Calculated properties

ωB97M-V//ωB97X-D3(BJ) run on gas-phase dissociation InMe2(NCO)⁻ → InMe2⁻ + NCO (remark: not checked against measurements) finished: dissociation energy D_0 = 3.91 eV